r2SCAN+SOC predicts that La2AsTe (space group P4/mmm) has a volume of 31.9 Å³ per atom.
HSE predicts that K2Li2PbO4 (space group C2/m) has a calculated bandgap of 3.10 eV.